DFT results

Within GGA-PBEsol, barium lead oxide (Ba4PbO5) [I4/mmm, #139] is found to have a theoretical smallest direct gap of 1.173 eV.
BaSrHf2O6 [P4/mmm] (P4/mmm order with 67% unlike pairs) was studied in HSE06@PBE, where its theoretical band gap equals 5.4 eV.
Within GGA-PBE, a sheet of lead oxide (PbO) (-1.5% in-plane uniaxial strain perpendicular to the shortest lattice vector) is found to have a theoretical band gap of 2.5 eV.
B2NP [R3m] (+0.8% uniaxial strain along [0001]) was studied in PET-MAD-S 1.6 (machine-learned potential), where its lowest optical phonon at the zone centre (negative if imaginary) equals 310.1 cm⁻¹.